Calculated properties

## Si(001)-(2×1)-H surface with SB steps (unrebonded), reaction Si2H6(g) + H* → Si2H5* + H2(g) (exchange with a surface group; the molecule's Si atom gives one of its own H atoms to the leaving group, and takes the surface's) at a surface Si atom at a step's edge, 4.73 nm² cell
transition-state theory on rev-vdW-DF2//r2SCAN+rVV10 results
remark: not checked against measurements
log10 of the surface reaction rate constant in s⁻¹, starting from the adsorbed state, at 800 °C: 4.6